Simulation summary

Compound; System; Theory; Remark; log10 of the per-bond transition state theory rate in s⁻¹ at 80 °C in 1 M etchant
the aqueous cleavage of the Si-H bond of Si(SiH3)3-H (a cluster model of silicon) by HF; no further explicit waters, etchant at 1 mol/L, direct path with no adduct; LC-ωPBE-D3(BJ)/SMD//B3LYP-D4; "this method missed its lab check; the change with temperature is unreliable"; -14.5